DFT results

Compound & Symmetry & Case & Functional & Remark & Nearest-neighbour distance d_NN of Mg (neighbour: O), charge +3 [Å] & off-center distance of the Mg dopant, charge state +3 [Å] \\
\hline
Aurivillius-phase SrBi2Ta2O9 & Cmc21, no. 36 & Mg atom occupying a Bi lattice site (Mg_Bi) & hybrid DFT (HSE06) & this charge state isn't settled & 1.97 & 0.46 \\